Relaxed structures from a DFT study of an O vacancy near the interface of HfSiO4 on Si(001)

They can include metastable forms and reference structures, such as a clean host or a free molecule. Learned potentials proposed many of the starting structures, and made any amorphous part.

A periodic cell (H4Hf19O87Si123, charge +1, net moment 1 μB), relaxed in HSE06:
233
Lattice="10.8885 0 0 0 10.8885 0 -1.2979 0.0441 32.6726" pbc="T T T"
O 1.171 4.103 0.011
O 9.262 1.425 0.131
O 3.896 6.915 0.128
Si 0.121 5.29 0.509
Si 4.923 5.71 0.536
Si 2.727 7.96 0.517
Si 5.906 10.473 0.644
Si 8.125 2.501 0.656
Si 2.232 3.028 0.707
Si 10.349 0.392 0.81
Si 7.508 8.698 0.752
Si 3.91 9.647 1.702
Si 9.322 4.186 1.788
Si 6.537 6.872 1.834
Si 1.173 6.856 1.903
Si 6.617 1.355 2.014
Si 1.071 1.521 2.047
Si 3.826 4.186 1.958
Si 9.229 9.634 2.024
Si 2.535 0.072 3.165
Si 5.204 2.777 3.242
Si 7.946 5.528 3.154
Si 5.159 8.238 3.204
Si 10.668 8.229 3.228
Si 10.598 2.891 3.334
Si 2.502 5.547 3.344
Si 7.952 0.089 3.451
Si 3.836 1.421 4.594
Si 6.597 4.165 4.556
Si 9.281 6.868 4.572
Si 1.165 9.607 4.556
Si 6.517 9.564 4.64
Si 9.312 1.492 4.711
Si 1.108 4.195 4.672
Si 3.858 6.922 4.652
Si 5.239 5.522 5.939
Si -0.186 0.078 5.954
Si 5.174 0.063 5.976
Si 2.472 2.779 5.963
Si 7.912 2.832 5.998
Si 10.618 5.541 5.988
Si 7.914 8.206 5.956
Si 2.477 8.266 5.98
Si 6.552 1.433 7.308
Si 3.857 4.155 7.281
Si 1.106 6.895 7.315
Si 6.575 6.854 7.348
Si 9.299 9.594 7.272
Si 1.136 1.421 7.353
Si 9.278 4.172 7.36
Si 3.829 9.606 7.36
Si 7.925 0.052 8.63
Si 2.481 5.511 8.63
Si 2.478 0.067 8.726
Si -0.248 2.783 8.69
Si 5.202 2.798 8.653
Si 7.921 5.506 8.727
Si -0.255 8.244 8.659
Si 5.197 8.223 8.692
Si 3.87 1.446 10.027
Si 9.251 1.404 10.016
Si 1.146 4.154 10.012
Si 3.813 6.85 10.03
Si 9.292 6.893 10.038
Si 1.098 9.566 10.046
Si 6.587 9.588 10.027
Si 6.542 4.128 10.057
Si -0.288 0.033 11.362
Si 5.224 0.072 11.367
Si 7.878 2.727 11.4
Si 2.529 2.814 11.371
Si -0.219 5.521 11.352
Si 5.17 5.498 11.394
Si 2.454 8.196 11.409
Si 7.923 8.222 11.411
Si 1.14 1.399 12.604
Si 9.281 4.14 12.631
Si 6.528 6.856 12.742
Si 3.865 9.585 12.689
Si 6.521 1.382 12.83
Si 3.862 4.146 12.812
Si 1.105 6.83 12.801
Si 9.266 9.584 12.785
Si -0.197 2.774 13.888
Si 2.469 0.055 13.978
Si 7.881 5.413 14.007
Si -0.286 8.194 14.138
Si 5.196 8.268 14.107
Si 5.178 2.761 14.22
Si 2.494 5.492 14.179
Si 7.877 10.885 14.184
Si 9.353 1.467 15.251
Si 1.085 4.04 15.385
Si 9.122 6.831 15.385
Si 1.187 9.574 15.381
Si 3.691 1.388 15.481
Si 6.635 4.087 15.541
Si 3.887 6.888 15.508
Si 6.546 9.513 15.647
Si -0.475 5.301 16.534
Si -0.104 0.207 16.565
Si 8.388 2.974 16.749
Si 5.654 5.891 16.665
Si 7.35 7.556 16.812
Si 2.772 8.526 16.802
Si 4.914 10.789 16.797
Si 2.033 2.444 16.86
O 9.383 4.21 17.206
O 0.919 1.275 17.35
O 3.881 9.632 17.502
O 0.363 6.174 17.615
H 9.994 10.351 17.575
O 8.232 2.033 18.044
O 5.35 0.823 18.086
H 5.281 5.554 18.062
O 2.13 8.184 18.273
O 2.39 2.958 18.352
O 7.661 7.54 18.422
Hf 0.621 7.131 19.262
O 3.143 0.606 19.608
Si 4.772 0.969 19.579
O 9.957 8.512 19.723
O -0.316 0.395 19.82
Hf 8.831 1.676 19.892
Hf 1.517 2.04 19.926
O 9.824 5.823 19.914
Hf 3.218 9.375 19.893
O -0.148 3.172 20.055
O 7.495 0.345 20.242
O 5.065 2.407 20.227
O 4.134 7.689 20.172
O 4.301 5.019 20.271
O 1.924 6.211 20.332
Hf 8.28 7.244 20.261
O 1.292 9.184 20.338
O 8.313 3.583 20.398
O 5.192 10.484 20.412
Si -0.214 9.791 20.487
Si 9.713 4.328 20.62
Si 3.476 6.325 20.796
Si 4.203 3.577 20.989
O 2.669 3.114 21.067
O 7.668 8.938 21.181
Si 6.634 10.275 21.35
O 7.107 6.147 21.565
O 1.337 0.895 21.91
O -0.631 9.848 22.047
O 9.283 1.594 22.091
O 3.173 9.733 22.087
O 9.985 4.648 22.188
O 9.321 7.296 22.254
O 3.551 6.516 22.377
O 4.872 3.834 22.479
O 5.795 9.12 22.45
O 6.881 0.458 22.597
Si 2.603 0.235 22.75
O 3.729 1.335 22.954
Si 7.948 1.58 23.071
Si 9.715 5.961 23.096
Hf 7.4 7.924 23.101
Hf 6.594 4.986 23.2
Hf -0.252 0.369 23.271
O 7.233 2.991 23.34
Hf 4.21 8.174 23.303
O 5.821 6.83 23.768
O 0.184 6.143 23.924
O 8.326 5.79 23.954
O 1.779 10.812 24.134
Hf 4.553 2.643 24.165
O 2.233 8.004 24.233
O 8.802 0.934 24.334
O 7.877 8.983 24.655
Si 1.331 6.772 24.846
O 5.513 1.146 24.999
O 4.707 9.118 24.996
O -0.375 10.059 24.962
O 5.638 4.289 25.14
O 2.37 5.617 25.28
O 3.063 3.112 25.398
Hf 1.464 9.35 25.754
Hf 8.726 10.288 25.761
O 0.652 7.572 26.071
Si 2.518 4.363 26.263
Si 5.791 0.993 26.538
Si 4.567 9.144 26.577
O 7.376 0.762 26.844
O 3.034 9.051 26.941
O 9.81 1.049 26.998
O 1.096 4.134 27.025
Hf 5.585 4.275 27.117
O 5.441 2.373 27.274
O 5.463 7.985 27.289
O 5.122 10.586 27.25
O 3.597 4.705 27.473
O 0.857 10.151 27.539
O 8.704 9.382 27.583
O 7.45 4.632 27.762
Si 0.112 0.562 27.938
O 1.151 1.761 28.374
Hf 8.344 1.089 28.587
O 9.333 2.965 28.812
Hf 0.519 3.916 28.822
Si 5.589 7.774 28.899
Si 8.476 4.385 28.968
O -1.08 5.309 29.11
Si 8.268 8.938 29.061
O 7.215 7.711 29.198
O -0.788 0.344 29.328
O 3.731 1.059 29.27
O 4.779 6.453 29.286
O 5.12 3.827 29.526
Si 2.28 1.562 29.639
O 7.491 10.32 29.587
O 6.727 1.8 29.726
O 1.409 5.579 29.677
O 4.972 9.046 29.666
Hf 5.312 0.045 29.912
O 2.213 3.19 29.923
Hf 3.509 5.038 29.852
O 9.647 8.614 29.939
O 7.621 4.23 30.328
Si 6.327 3.254 30.423
Hf -0.231 6.747 30.496
O 1.55 0.51 30.62
Hf 0.06 10.083 30.829
O 4.756 0.119 31.742
O 3.907 5.108 31.739
O 0.818 8.382 31.653
O 9.354 6.127 31.795
O 6.01 3.025 31.977
H 6.648 8.463 32.026
O -1.041 10.666 32.214
H 1.601 2.359 32.272

A periodic cell (H4Hf19O87Si123), relaxed in HSE06:
233
Lattice="10.8885 0 0 0 10.8885 0 -1.2979 0.0441 32.6726" pbc="T T T"
O 9.332 1.406 0.134
O 1.313 4.123 0.136
O 3.758 7.021 0.119
Si 0.305 5.366 0.531
Si 4.793 5.831 0.537
Si 8.224 2.518 0.648
Si 2.734 8.256 0.618
Si 10.398 0.306 0.759
Si 2.359 3.029 0.797
Si 7.53 8.751 0.844
Si 5.931 10.527 0.817
Si 9.423 4.241 1.752
Si 6.522 6.898 1.837
Si 1.13 1.469 2.014
Si 3.877 4.26 2.049
Si 1.276 6.976 1.974
Si 4.028 9.654 1.957
Si 6.716 1.433 2.084
Si 9.267 9.665 2.102
Si 7.988 5.549 3.125
Si 2.583 0.108 3.258
Si 5.278 2.842 3.296
Si 10.678 2.896 3.299
Si 5.28 8.246 3.349
Si 10.708 8.258 3.293
Si 2.536 5.604 3.417
Si 8.016 0.134 3.523
Si 3.895 1.477 4.642
Si 6.674 4.212 4.596
Si 9.308 6.884 4.592
Si 1.211 9.634 4.621
Si 9.396 1.541 4.739
Si 1.153 4.204 4.691
Si 3.919 6.942 4.733
Si 6.613 9.598 4.737
Si -0.127 0.117 6.003
Si 5.225 0.097 6.019
Si 2.528 2.82 6.007
Si 7.982 2.867 6.028
Si -0.235 5.55 6
Si 5.307 5.546 5.995
Si 7.995 8.228 6.024
Si 2.53 8.294 6.035
Si 6.613 1.465 7.335
Si 3.916 4.183 7.325
Si 1.147 6.908 7.335
Si 9.37 9.625 7.322
Si 1.197 1.456 7.395
Si 9.33 4.202 7.401
Si 6.632 6.887 7.399
Si 3.88 9.641 7.404
Si 7.975 0.078 8.659
Si -0.196 2.811 8.725
Si 5.258 2.82 8.685
Si 2.528 5.538 8.658
Si -0.193 8.263 8.695
Si 5.246 8.253 8.73
Si 2.53 0.097 8.767
Si 7.972 5.532 8.769
Si 9.299 1.429 10.043
Si 1.196 4.183 10.041
Si 3.926 1.472 10.059
Si 6.589 4.152 10.088
Si 3.856 6.878 10.057
Si 9.343 6.922 10.07
Si 1.152 9.588 10.079
Si 6.636 9.617 10.056
Si -0.246 0.052 11.383
Si 5.273 0.095 11.396
Si 7.923 2.748 11.425
Si 2.576 2.837 11.393
Si -0.172 5.548 11.379
Si 5.211 5.521 11.416
Si 2.501 8.219 11.439
Si 7.968 8.248 11.435
Si 1.184 1.42 12.616
Si 9.324 4.165 12.648
Si 3.912 9.607 12.711
Si 3.902 4.168 12.832
Si 1.146 6.857 12.827
Si 6.568 6.881 12.757
Si 9.308 9.607 12.809
Si 6.568 1.404 12.854
Si -0.158 2.793 13.896
Si 2.509 0.074 13.987
Si 7.919 5.439 14.017
Si 5.235 8.285 14.125
Si 5.214 2.78 14.233
Si 2.53 5.51 14.194
Si -0.25 8.217 14.163
Si 7.92 10.904 14.208
Si 9.397 1.491 15.264
Si 1.116 4.058 15.391
Si 9.154 6.851 15.404
Si 1.226 9.601 15.394
Si 3.728 1.403 15.488
Si 6.665 4.113 15.54
Si 3.919 6.903 15.519
Si 6.582 9.531 15.661
Si -0.447 5.312 16.544
Si -0.06 0.235 16.58
Si 8.406 2.998 16.742
Si 5.681 5.905 16.674
Si 7.372 7.571 16.821
Si 2.8 8.535 16.808
Si 4.942 10.796 16.802
Si 2.077 2.47 16.859
O 9.41 4.221 17.214
O 0.958 1.306 17.383
O 3.912 9.636 17.499
O 0.394 6.18 17.622
H 10.03 10.362 17.567
O 8.207 2.053 18.026
O 5.374 0.831 18.089
H 5.314 5.562 18.07
O 2.443 3 18.338
O 2.151 8.185 18.271
O 7.653 7.548 18.433
Hf 0.622 7.154 19.266
O 3.146 0.61 19.578
Si 4.771 0.974 19.573
O 9.937 8.518 19.694
O -0.375 0.409 19.768
Hf 8.799 1.694 19.874
Hf 1.511 2.055 19.881
O 9.832 5.842 19.911
Hf 3.215 9.38 19.902
O -0.151 3.188 20.035
O 7.47 0.356 20.232
O 5.061 2.41 20.223
O 4.136 7.693 20.17
O 4.293 5.025 20.268
O 1.92 6.241 20.349
Hf 8.269 7.242 20.273
O 1.264 9.216 20.289
O 8.313 3.614 20.38
Si -0.247 9.812 20.438
O 5.178 10.484 20.409
Si 9.719 4.345 20.613
Si 3.478 6.333 20.8
O 2.658 3.118 21.04
Si 4.191 3.58 20.985
O 7.656 8.944 21.183
Si 6.619 10.272 21.345
O 7.099 6.145 21.55
O 1.32 0.918 21.779
O -0.675 9.873 21.994
O 9.237 1.633 22.052
O 3.141 9.719 22.053
O 9.999 4.665 22.182
O 9.311 7.308 22.251
O 3.56 6.511 22.382
O 4.854 3.82 22.473
O 5.783 9.126 22.454
O 6.869 0.458 22.587
Si 2.552 0.243 22.661
O 3.719 1.282 22.94
Si 7.914 1.602 23.047
Si 9.718 5.976 23.098
Hf 7.401 7.941 23.12
Hf -0.3 0.404 23.204
Hf 6.566 4.995 23.196
O 7.17 2.988 23.313
Hf 4.213 8.162 23.325
O 5.828 6.817 23.753
O 8.319 5.787 23.939
O 0.175 6.199 23.93
O 1.615 10.82 23.955
Hf 4.623 2.561 24.144
O 8.786 1.011 24.316
O 2.261 7.995 24.28
O 7.903 9.019 24.646
Si 1.348 6.75 24.889
O -0.454 10.108 24.922
O 5.633 1.094 25.015
O 4.846 8.92 25.042
O 5.63 4.252 25.122
O 3.105 3.055 25.303
O 2.309 5.524 25.278
Hf 1.323 9.421 25.652
Hf 8.656 10.405 25.76
O 0.713 7.548 26.12
Si 2.503 4.239 26.221
O 3.004 10.309 26.179
Si 4.319 9.465 26.432
Si 5.861 0.993 26.58
O 7.452 0.968 26.913
O 1.099 3.845 26.947
Hf 5.523 4.168 27.103
O -1.016 0.735 27.161
O 5.364 10.478 27.233
O 5.246 2.296 27.259
O 3.545 4.603 27.449
O 4.074 8.212 27.428
O 7.432 4.31 27.648
O 8.397 9.515 27.597
O 0.856 9.797 27.577
Si 0.143 0.174 28.124
O 1.161 1.437 28.475
O 6.438 7.789 28.479
Hf 8.379 0.712 28.733
Hf 0.494 3.632 28.742
Si 8.475 4.085 28.832
O -1.113 5.055 28.787
Si 4.835 7.886 28.813
Si 7.745 8.672 28.828
O 9.347 2.673 28.855
O 3.804 0.979 29.274
O 4.292 6.492 29.34
O 8.84 7.732 29.496
O -0.73 10.838 29.505
O 5.133 3.829 29.554
O 1.266 5.324 29.593
Si 2.339 1.406 29.682
O 7.265 10.047 29.677
O 6.732 1.675 29.764
O 2.203 3.028 29.891
Hf 3.361 4.893 29.904
O 4.616 9.065 29.875
Hf -0.462 6.661 30.027
Hf 5.282 10.864 30.109
O 7.67 4.121 30.231
O 0.626 8.244 30.233
Si 6.353 3.176 30.396
O 1.742 0.44 30.812
Hf 0.446 9.891 31.201
O -1.177 6.132 31.75
O 3.73 5.095 31.794
O 4.704 0.183 31.915
O 6.084 3.019 31.974
H 6.652 8.569 32.1
O -1.133 10.432 32.193
H 1.778 2.421 32.353

A periodic cell (H8Hf38O175Si246, charge +2), relaxed in HSE06:
467
Lattice="10.8885 10.8885 0 -10.8885 10.8885 0 -1.2979 0.0441 32.6726" pbc="T T T"
O 1.188 4.077 0.071
O 3.763 6.799 0.127
O -1.593 12.307 0.086
O 1.228 14.852 0.078
O 3.606 17.731 0.103
O 9.217 12.316 0.184
Si -5.292 10.236 0.427
Si 4.888 5.676 0.547
Si 2.7 7.952 0.531
Si 0.25 16.117 0.471
Si 4.82 16.675 0.462
Si 0.154 5.258 0.582
Si -3.471 8.672 0.63
Si 5.913 10.481 0.627
Si -2.753 13.374 0.589
Si 2.249 2.983 0.744
Si 7.488 8.682 0.734
Si 8.112 13.401 0.714
Si 2.54 18.818 0.735
Si -0.539 11.239 0.752
Si 10.338 11.256 0.754
Si 2.288 13.792 0.762
Si 3.91 9.636 1.683
Si -4.401 12.135 1.724
Si -1.553 15.06 1.72
Si -1.584 4.191 1.824
Si -4.44 6.894 1.804
Si 6.506 6.861 1.818
Si -7.057 9.54 1.858
Si -1.733 9.597 1.912
Si 3.854 15.049 1.925
Si 1.05 1.469 2.04
Si 3.821 4.155 1.985
Si 1.156 6.862 1.957
Si 9.232 9.601 1.991
Si 6.607 12.225 2.042
Si 1.047 12.332 2.062
Si 1.109 17.616 2.074
Si -3.016 5.531 3.136
Si -2.955 16.379 3.114
Si -0.303 8.226 3.205
Si 5.142 8.219 3.203
Si -8.411 10.923 3.227
Si 2.509 10.9 3.179
Si -5.677 13.569 3.161
Si -0.292 2.863 3.338
Si -5.769 8.171 3.289
Si -3.057 10.951 3.289
Si 5.19 13.645 3.256
Si -0.31 13.755 3.302
Si -0.287 19.07 3.275
Si 2.495 5.526 3.364
Si 7.959 10.939 3.441
Si 2.514 16.327 3.403
Si 1.113 9.565 4.548
Si -4.311 14.989 4.495
Si -4.313 4.14 4.567
Si -1.664 6.855 4.559
Si 6.506 9.546 4.637
Si -4.394 9.554 4.625
Si -7.064 12.287 4.585
Si -1.67 12.338 4.604
Si 3.807 12.278 4.591
Si -1.67 17.713 4.591
Si 1.114 20.446 4.591
Si -1.591 1.464 4.713
Si 1.092 4.175 4.68
Si 3.842 6.906 4.66
Si 1.086 15.004 4.696
Si 3.83 17.733 4.71
Si 5.227 5.473 5.91
Si -0.259 10.948 5.903
Si -0.219 0.046 5.978
Si -2.995 2.805 6.002
Si 2.465 2.757 5.963
Si -5.667 5.468 5.984
Si -0.309 5.523 5.974
Si -8.445 8.221 6.003
Si -3.006 8.199 5.957
Si 2.435 8.236 5.979
Si 7.872 8.173 5.973
Si -5.739 10.927 5.975
Si 5.153 10.929 5.974
Si 2.444 13.607 5.991
Si -3.007 13.68 5.965
Si -0.296 16.389 5.984
Si 1.069 6.868 7.314
Si -1.619 9.577 7.269
Si 3.794 9.583 7.349
Si 9.261 9.564 7.286
Si -4.364 12.3 7.302
Si 1.075 12.26 7.341
Si 6.525 12.298 7.312
Si -7.049 15.023 7.279
Si -1.643 15.018 7.342
Si 3.826 14.994 7.305
Si -4.352 17.7 7.345
Si 1.067 17.745 7.328
Si -1.634 4.152 7.359
Si -4.335 6.836 7.355
Si -7.085 9.579 7.359
Si -9.769 12.286 7.352
Si 2.453 5.489 8.629
Si -2.993 10.921 8.633
Si 7.892 10.917 8.643
Si 2.45 16.368 8.643
Si -0.268 2.763 8.69
Si -2.988 5.487 8.734
Si -5.718 8.2 8.7
Si -0.282 8.226 8.662
Si 5.159 8.192 8.686
Si -8.432 10.933 8.73
Si 2.434 10.923 8.721
Si -0.283 13.641 8.689
Si -5.709 13.665 8.657
Si 5.176 13.651 8.675
Si -2.994 16.359 8.722
Si -0.286 19.104 8.673
Si -1.662 1.387 10.016
Si 1.121 4.134 10.015
Si -7.103 6.828 10.035
Si 3.778 6.831 10.034
Si -1.621 6.876 10.045
Si -9.816 9.547 10.05
Si -4.331 9.569 10.03
Si 6.547 9.559 10.025
Si -7.044 12.314 10.031
Si -1.668 12.27 10.021
Si 3.827 12.302 10.03
Si 1.11 15.012 10.016
Si -1.631 17.751 10.042
Si -4.371 4.109 10.062
Si 1.069 9.541 10.056
Si -4.372 14.994 10.062
Si -3.031 2.712 11.408
Si -5.743 5.481 11.403
Si -0.243 5.504 11.36
Si -8.458 8.18 11.416
Si -2.992 8.206 11.419
Si 2.426 8.176 11.422
Si -11.201 10.908 11.368
Si -5.69 10.943 11.377
Si -0.316 10.904 11.371
Si 5.186 10.932 11.374
Si -3.036 13.597 11.411
Si -8.386 13.685 11.379
Si 2.496 13.678 11.38
Si -5.746 16.37 11.398
Si -0.25 16.385 11.359
Si -3 19.088 11.414
Si -1.633 4.128 12.642
Si -9.778 12.278 12.614
Si 1.107 12.271 12.618
Si -1.637 15.011 12.644
Si -4.386 6.842 12.75
Si -7.05 9.57 12.698
Si 3.833 9.565 12.705
Si -4.394 17.729 12.749
Si 1.077 6.814 12.813
Si -1.651 9.57 12.795
Si -4.394 12.254 12.839
Si 6.491 12.253 12.827
Si -7.053 15.02 12.818
Si 3.834 15.016 12.815
Si 1.077 17.702 12.802
Si -1.654 20.457 12.784
Si -0.226 2.765 13.906
Si -0.229 13.649 13.907
Si -3.029 5.407 14.022
Si -8.442 10.937 13.988
Si 2.441 10.932 13.993
Si -3.035 16.293 14.017
Si 5.165 8.25 14.125
Si -5.715 8.256 14.12
Si -0.313 19.07 14.138
Si 2.472 5.481 14.193
Si -0.314 8.181 14.151
Si -3.038 10.871 14.201
Si 7.847 10.87 14.19
Si -5.736 13.64 14.23
Si 5.153 13.635 14.226
Si 2.47 16.368 14.185
Si -1.573 1.454 15.26
Si -1.571 12.344 15.271
Si 1.058 4.04 15.397
Si -1.795 6.828 15.408
Si -9.734 9.566 15.377
Si 1.154 9.564 15.39
Si 1.06 14.924 15.391
Si -1.793 17.715 15.392
Si -4.278 4.075 15.547
Si -7.026 6.877 15.515
Si 3.857 6.877 15.531
Si -7.222 12.276 15.491
Si 3.667 12.272 15.488
Si -4.28 14.968 15.551
Si -4.366 9.498 15.666
Si 6.519 9.498 15.658
Si -0.501 16.186 16.544
Si -0.5 5.3 16.559
Si -11.022 11.086 16.568
Si -0.131 11.089 16.577
Si -5.261 5.877 16.676
Si -5.26 16.769 16.684
Si -2.526 2.966 16.769
Si -8.144 8.526 16.797
Si 2.737 8.524 16.819
Si -5.997 10.791 16.81
Si 4.886 10.783 16.809
Si -2.53 13.86 16.771
Si -3.558 18.435 16.833
Si -3.564 7.545 16.852
Si -8.886 13.33 16.869
Si 2.008 13.33 16.868
O -1.526 4.199 17.218
O -1.525 15.092 17.217
O -9.997 12.157 17.342
O 0.899 12.158 17.346
O -7.043 9.639 17.509
O 3.844 9.635 17.517
H -0.911 10.349 17.598
O 0.325 17.064 17.628
H -0.913 21.233 17.588
O 0.315 6.173 17.655
O -2.68 2.043 18.076
H -5.643 5.521 18.065
O -5.556 11.701 18.107
O 5.333 11.704 18.094
O -2.697 12.941 18.078
H -5.629 16.422 18.08
O -8.79 8.188 18.264
O 2.085 8.192 18.287
O -8.539 13.848 18.361
O 2.362 13.854 18.357
O -3.242 18.427 18.442
O -3.264 7.535 18.467
Hf 0.572 7.156 19.29
Hf 0.602 18.026 19.269
O -7.766 11.51 19.614
O 3.134 11.517 19.625
Si -6.139 11.878 19.596
Si 4.766 11.866 19.592
O -0.948 19.418 19.73
O -0.989 8.537 19.772
O -11.216 11.308 19.829
O -0.352 11.313 19.836
Hf -2.072 1.702 19.926
Hf -7.692 9.39 19.865
Hf 3.182 9.397 19.901
Hf -2.082 12.594 19.927
Hf -9.405 12.948 19.949
O -1.112 5.855 19.97
Hf 1.516 12.965 19.96
O -1.064 16.738 19.961
O -0.166 3.212 20.108
O -6.742 7.71 20.104
O -0.142 14.097 20.108
O 4.099 7.712 20.171
O -5.852 13.324 20.229
O 5.074 13.306 20.23
Hf -2.663 7.268 20.323
O -9.61 9.196 20.322
O 1.25 9.212 20.339
O -3.419 11.266 20.29
O 7.486 11.257 20.268
O -6.628 15.932 20.287
O 4.335 15.914 20.252
O 1.947 17.106 20.295
Hf -2.621 18.156 20.287
O -2.6 3.603 20.439
O 1.884 6.243 20.356
O 5.184 10.503 20.434
O -2.574 14.51 20.435
Si -0.252 9.823 20.508
O -5.723 10.518 20.455
Si -0.224 20.697 20.485
Si -1.207 4.358 20.677
Si -1.173 15.247 20.675
Si 3.505 17.231 20.728
Si 3.441 6.355 20.809
Si -6.716 14.488 21.003
Si 4.23 14.484 20.995
O -8.246 14.018 21.083
O 2.69 14.038 21.08
O -3.326 8.957 21.237
O 7.658 8.964 21.208
Si -4.298 10.328 21.405
Si 6.624 10.307 21.382
O -3.811 17.078 21.577
O -3.844 6.187 21.651
O -9.542 11.8 21.901
O 1.332 11.823 21.916
O -0.624 20.743 22.048
O -1.587 1.611 22.115
O -7.738 9.735 22.068
O 3.144 9.755 22.085
O -0.657 9.892 22.069
O -1.624 12.521 22.103
O -0.961 4.696 22.247
O -0.897 15.574 22.246
O -7.305 6.545 22.312
O -1.627 7.345 22.308
O -1.58 18.196 22.303
O 3.526 6.556 22.386
O 5.78 9.164 22.474
O -6.052 14.745 22.493
O 4.891 14.74 22.49
O -5.179 9.185 22.577
O -4.02 11.387 22.645
O 6.887 11.391 22.623
Si -8.263 11.148 22.723
Si 2.592 11.149 22.754
O -7.121 12.224 22.961
O 3.741 12.227 22.953
Si -2.95 12.519 23.099
Si 7.975 12.494 23.105
Hf -3.516 18.833 23.116
Si -1.216 6.017 23.153
Hf -3.562 7.975 23.164
Hf -4.353 15.908 23.21
Si -1.229 16.865 23.169
Hf -4.317 5.009 23.291
Hf -6.779 8.156 23.31
Hf 4.187 8.214 23.321
Hf -11.109 11.236 23.291
Hf -0.265 11.306 23.29
O -3.678 13.928 23.326
O -3.607 3.033 23.391
O 5.776 6.873 23.784
O -5.15 6.909 23.871
O -2.602 5.852 24.028
O 0.154 6.197 23.966
O -8.833 7.948 24.049
O -2.644 16.704 23.976
O -9.084 10.846 24.108
O 1.77 10.853 24.14
O 2.212 8.05 24.241
Hf -6.313 13.546 24.19
Hf 4.526 13.546 24.173
O 0.017 17.018 24.162
O 8.843 11.8 24.344
O -2.075 11.909 24.359
O 7.895 8.998 24.653
O -3.112 9.109 24.661
Si 1.328 6.813 24.869
Si 1.29 17.663 24.882
O 4.685 9.188 25
O -0.389 10.098 24.958
O -5.277 12.12 25.035
O 5.536 12.108 25.031
O -0.275 20.883 24.982
O -5.239 15.205 25.148
O -5.303 4.349 25.165
O -6.935 9.139 25.181
O 2.388 5.663 25.273
O 2.986 13.979 25.339
O 2.373 16.511 25.252
O -7.806 14.038 25.42
Hf -9.189 9.377 25.713
Hf 1.445 9.4 25.769
Hf -2.17 10.346 25.786
Hf 8.803 10.254 25.76
O 0.672 7.605 26.112
Si 2.46 15.226 26.219
O 0.883 18.53 26.187
Si 2.589 4.429 26.273
Si 4.549 9.222 26.582
Si -5.063 11.918 26.592
Si 5.828 11.944 26.569
Si -6.397 9.18 26.705
O -3.507 11.6 26.947
O 7.4 11.617 26.873
O -1.095 1.111 26.958
O 3.02 9.104 26.95
O 1.018 15.061 26.956
O 1.167 4.246 27.072
O -5.288 8.066 27.102
O -5.835 10.628 27.119
O -1.092 12.019 27.051
Hf -5.2 15.191 27.139
Hf -5.297 4.38 27.161
O 5.437 8.057 27.297
O -9.771 10.49 27.284
O 5.1 10.664 27.258
O -5.403 13.304 27.319
O 5.539 13.333 27.315
O -2.028 9.187 27.407
O -7.77 9.036 27.529
O 0.896 10.279 27.524
O 3.513 15.469 27.468
O -7.205 15.659 27.468
O -2.143 20.188 27.539
O -3.367 4.608 27.705
Si -10.75 11.544 27.846
O -3.333 15.614 27.751
Si 0.139 11.568 27.946
O -9.863 12.8 28.424
O 1.199 12.754 28.393
Hf 8.386 11.992 28.588
O -5.712 6.051 28.686
Si -5.135 7.574 28.661
Hf -2.551 12.007 28.705
Hf 0.534 3.972 28.828
Hf 0.554 14.922 28.8
O -1.494 3.031 28.86
Si 5.553 7.859 28.906
Si -2.477 8.904 28.907
O -1.37 14.095 28.883
Si -2.4 4.425 28.953
Si -2.282 15.495 28.972
O -0.964 16.497 29.03
Si -2.622 19.808 29.021
O -1.096 5.424 29.089
O -3.547 7.675 29.056
O -7.458 11.642 29.081
O -11.625 11.121 29.198
O -3.718 18.625 29.191
O 4.691 6.592 29.349
O 3.767 12.025 29.274
O -0.679 11.316 29.371
O -3.07 10.269 29.52
O 7.525 10.332 29.524
O -5.622 14.874 29.503
O -6.07 8.459 29.613
Si -8.668 12.504 29.601
Si 2.32 12.534 29.648
O 5.099 14.603 29.628
O 1.544 16.577 29.647
O 4.967 9.142 29.673
Hf -7.622 9.682 29.669
O -3.812 13.031 29.719
Hf 3.593 15.909 29.74
O 1.39 5.624 29.789
O -1.064 8.504 29.766
O 6.826 12.709 29.798
Hf 3.593 5.057 29.852
O -9.401 8.737 29.894
Hf 5.341 11.012 29.91
O -8.576 14.123 29.863
O 2.267 14.168 29.946
O -1.275 19.431 29.907
O -3.269 4.304 30.311
O -3.159 15.469 30.338
Hf -0.201 6.775 30.429
Si -4.369 14.364 30.41
Hf 0.082 17.893 30.363
Si 6.377 14.152 30.478
O 1.629 11.44 30.631
O -9.43 11.53 30.649
Hf -10.788 10.062 30.799
Hf 0.147 10.131 30.78
O 0.785 8.293 31.612
O -7.113 10.201 31.557
O 3.932 16.265 31.61
O 4.783 11.064 31.746
O -0.968 16.979 31.727
O -1.314 6.143 31.833
O -6.975 15.983 31.751
H -4.315 8.307 31.946
O -4.762 14.078 31.937
H 6.616 8.441 32.006
O 6.046 13.982 32.032
O 0.377 19.297 32.066
O -1.129 21.663 32.084
O -0.972 10.631 32.182
H 1.68 13.117 32.343
H -9.262 13.249 32.287
